Computed values

| Compound | Symmetry | System | Method | Result |
|---|---|---|---|---|
| Mg2NiGa | F-43m | (110) surface, no spin | r2SCAN meta-GGA | work function 3.58 eV |
| chlorine trifluoride | #62 | - | r2SCAN+rVV10 | net magnetic moment 0.00 μB/atom |
| Al8Ti8Ta5Nb3O48 | Cm | - | r2SCAN meta-GGA | shear modulus 115 GPa; Young's modulus 293 GPa |
| GeSiO4 | #65 | temperature: 300, grain: 20, mass of: Si, mass: 72.6 | Boltzmann equation in r2SCAN, with Si's mass set to 72.6 | mean lattice thermal conductivity in grains of 20 nm at 300 K by the Boltzmann equation in r2SCAN, with one element's mass changed 14.34 W/(m K) |
| ZrCr2 | #141 | - | r2SCAN meta-GGA | formation energy 0.12 eV/atom |
| Mn5GeO12 | #65 | - | r2SCAN meta-GGA | bulk modulus 255 GPa |
| PbLuBi3Si3O13 | #173 | - | r2SCAN meta-GGA | formation energy -2.38 eV/atom |
| LiNdTe5Se | #11 | - | vdW-DF3-opt2 | volume 29.1 Å³/atom |